interstitial H near the interface of amorphous HfO2 on monolayer WS2, 0.4 Å into the monolayer WS2 from interface 2, bonded to 1 O at charge +1, bonded to 1 Hf at charge -1 by r2SCAN+rVV10 (remark: one site in one model; one charge is only metastable; the same calculation in HSE06 missed its lab check) -> ε(+1/0) − E_VBM (monolayer WS2) 4.32 eV, ε(+1/-1) − E_VBM (monolayer WS2) 2.30 eV